PW6B95-D3(BJ)//ωB97X-D3(BJ) predicts that the gas-phase oxidative addition IrCl(CO)2 + CH3CH2I → Ir(C2H5)ClI(CO)2 (remark: the same calculation in ωB97M-V missed its lab check on transition metals' reaction enthalpies) has a molar reaction enthalpy Δ_rH at T = 298 K of -114.3 kJ/mol.

PBE0-D3(BJ)//ωB97X-D3(BJ) predicts that the gas-phase silylation Mo((CH3)3CN)2Cl2 + SiH4 → Mo((CH3)3CN)2(SiH3)Cl + HCl (remark: not checked against measurements) has a molar reaction enthalpy Δ_rH at T = 298 K of 91.0 kJ/mol.

r²SCAN-D4//ωB97X-D3(BJ) gives the gas-phase insertion Pt(CH3)3Cp + SiF2 → Pt(SiF2CH3)(CH3)2Cp (remark: the same calculation in ωB97M-V missed its lab check on transition metals' reaction enthalpies) a molar reaction enthalpy Δ_rH at T = 298 K of -304.4 kJ/mol.

r²SCAN-D4//ωB97X-D3(BJ) gives the reaction of Ti(CH3O)3I with CH3OH to form Ti(CH3O)4 and HI in the gas phase (remark: the same calculation in ωB97M-V missed its lab check on transition metals' reaction enthalpies) a molar reaction enthalpy Δ_rH at T = 298 K of 24.9 kJ/mol.